CaAu2O4 (space group I41/a); hybrid DFT (HSE06); calculated band gap 3.44 eV